Calculated properties

Formula	System	Functional	Remark	NQCC C_Q for Ga-71 [MHz]	Electric field gradient asymmetry parameter
reduced-density amorphous InGaZnO<sub>4</sub> (ρ = 5.53 g cm⁻³)	Ga atom (bonded to 5 O; 3.72 Å from the defect) at an O vacancy (charge 0; the missing O was bonded to 1 In and 2 Ga; nearest metals Ga at 1.6 Å, In at 1.7 Å, Ga at 2.5 Å, Zn at 3.0 Å and Ga at 3.5 Å)	r2SCAN	such values missed their lab check; a learned potential made the glass	-18.8	0.69